Al_Ag in φ-AgIn2 in I4/mcm (sublattice concentration 1/8) was studied in DFT-HSE06, where its DOS within ~0.4 eV of EF equals 0.328 states/eV per atom.
V_Zr^{0} (site 1 of 2) in trigonal HfZrC2 in P-3m1 (36-atom cell, chemical potentials of the pure elements) was studied in DFT-r2SCAN, where its formation energy equals 9.79 eV.
CaMg3Nb2N6 in P1 was studied in DFT-PBEsol, where its mean high-frequency relative permittivity equals 6.763 and its zero-frequency electronic refractive index (directional average) equals 2.601.
Within SevenNet-0 (machine-learned potential), the trigonal HgZn3STe3 (11-20) surface in P3m1 (d_slab = 6.4 Å) is found to have an E_surf of 0.10 J/m2.
tetragonal Ti2MoNi in P4/mmm was studied in SevenNet-l3i5 (machine-learned potential), where its C44 equals 52.63 GPa, its isotropic Poisson ratio (VRH) equals 0.368, its longitudinal sound velocity vl (polycrystalline) equals 5.879 km/s, its polycrystalline transverse sound velocity equals 2.684 km/s and its Debye temperature derived from elastic moduli equals 367.6 K.
the orthorhombic VCr (010) surface in Cmmm (d_slab = 6.2 Å) was studied in DFT-r2SCAN, where its average nearest-neighbor distance equals 2.453 Å, its film thickness measured between the outermost atomic centers equals 4.274 Å and its smallest interatomic separation equals 2.435 Å.
Si substituting for Ge in Sc2Rh5B2Ge in P4/mbm (1 in 4) was studied in DFT-HSE06, where its DOS within ~0.4 eV of EF equals 0.174 states/eV per atom.
Within DFT-HSE06, Ni substituting for Cu in MgPtCuIn in F-43m (1 in 8) is found to have a DOS within ~0.4 eV of EF of 0.272 states/eV per atom.
orthorhombic Zr2Hf4SeS in Amm2 was studied in PET-OMat-S (machine-learned potential), where its ΔHf equals -0.66 eV per atom.
V_Zn^{0} in hexagonal Zr4ZnN3 in P6_3/mmc (48-atom cell, chemical potentials of the pure elements) was studied in DFT-HSE06 (remark: doubtful: it includes the strain energy of another functional's geometry), where its formation energy equals 2.49 eV.
Within DFT-PBEsol, Sr2HfTe4 in Pbam is found to have a ΔHf of -1.25 eV per atom.
As_Si in cubic FeSi (iron monosilicide) in Pm-3m (sublattice concentration 1/16) was studied in DFT-r2SCAN, where its lattice parameter a equals 2.742 Å, its mean dopant-site bond length (CN = 8) equals 2.391 Å and its per-atom volume change ΔV/V0 equals 1.576 %.
orthorhombic LaFeAl4 in Pmma was studied in SevenNet-l3i5 (machine-learned potential), where its bulk elastic modulus equals 86 GPa.
the tetragonal RhCu4Al5 (110) surface in P4/m (d_slab = 18.6 Å) was studied in DFT-HSE06, where its work function Φ equals 4.18 eV.
the monoclinic Nb5V (100) surface in C2/m (d_slab = 14.5 Å) was studied in DFT-HSE06 (remark: doubtful: it includes the strain energy of another functional's geometry), where its E_surf equals 2.18 J/m2.
Within DFT (LDA), O_i^{0} in orthorhombic Pb4S3Se in Cmmm (32-atom cell, chemical potentials of the pure elements) (remark: doubtful: it includes the strain energy of another functional's geometry) is found to have a formation energy of -1.09 eV.
Within WC, Ga_Ag (site 2 of 2) in 4H-metallic silver in P6_3/mmc (Ga doping level: 25%) is found to have a DOS within ~0.4 eV of EF of 0.256 states/eV per atom.
Ni3Sb in Pm-3m was studied in revTPSS, where its DOS within ~0.4 eV of EF equals 0.780 states/eV per atom.
Within DFT-r2SCAN, Pt_Y^{0} in trigonal Mg3Y3PtPd2 in P31m (supercell of 54 atoms) is found to have an average outward breathing displacement of the defect's nearest neighbours of -0.127 Å and a maximum host-atom displacement of 0.429 Å.
Within mBEEF, Au substituting for Pt in BaSrPt in F-43m (1 in 8) (remark: doubtful) is found to have a net magnetic moment of the simulation cell (spin only) of 0.498 Bohr magnetons and a maximum atom-resolved spin moment of 0.010 Bohr magnetons.
the tetragonal BaCuGe3 (100) surface in I4mm (d_slab = 6.8 Å) was studied in DFT-r2SCAN, where its theoretical bandgap equals 0.00 eV.
Within DFT-r2SCAN, a (101)-oriented surface of tetragonal NiSi (nickel monosilicide) in P4/mmm (d_slab = 10.1 Å) is found to have an E_surf of 0.65 J/m2.
Within DFT-r2SCAN, P substituting for As in Ga2Al2AsSb3 in C2 (1 in 4) is found to have a lattice parameter a of 13.43 Å, a length of lattice vector b of 6.027 Å, a unit-cell edge length c of 6.027 Å, a mean dopant-site bond length (CN = 4) of 2.418 Å and a per-atom volume change ΔV/V0 of -0.718 %.
F_i^{0} in monoclinic SnSi7 in P2_1/m (Si-rich environment, 32 atoms per supercell) was studied in DFT-PBEsol, where its formation energy equals -2.34 eV.
Ti_Np in fcc neptunium dihydride (sublattice concentration 1/8) was studied in DFT-PBEsol (remark: not the ground state), where its DOS within ~0.4 eV of EF equals 1.303 states/eV per atom, its spin polarization near EF equals 74.52 %, its net magnetic moment of the simulation cell (spin only) equals 26.65 Bohr magnetons and its maximum atom-resolved spin moment equals 2.857 Bohr magnetons.
Within DFT-PBEsol, Cu_Ta in cubic Ta (elemental tantalum) in Im-3m (sublattice concentration 1/32) (remark: doubtful) is found to have a DOS within ~0.4 eV of EF of 1.220 states/eV per atom.
Within DFT-PBEsol, S_Cl in tetragonal Rb2TiCl4Br2 in I4/mmm (sublattice concentration 1/16) is found to have a substitution energy E_sub of 2.59 eV.
Al_Mg in tetragonal Ba2MgAg2 in P4/mbm (sublattice concentration 1/6) was studied in DFT-r2SCAN, where its DOS within ~0.4 eV of EF equals 0.664 states/eV per atom.
Within DFT-PBEsol, rhombohedral Y4Rh2Au in R-3m is found to have a min. optical phonon freq. at Γ (imag. as negative) of 76.24 1/cm.
Within DFT-HSE06, the tetragonal Ni4Zn3Ge (100) surface in I4/mmm (d_slab = 5.7 Å) is found to have a DOS within ~0.2 eV of EF of 0.339 states/eV per atom.
Within DFT-HSE06, a neutral In-on-Sb antisite (site 3 of 3) in In3Al2Sb5 in Cm (30-atom cell, from the pure elements) (remark: doubtful: it includes the strain energy of another functional's geometry) is found to have a formation energy of 2.30 eV.
HfVSnS6 in Cm was studied in r2SCAN+D3(BJ), where its maximum atom-resolved spin moment equals 1.110 Bohr magnetons.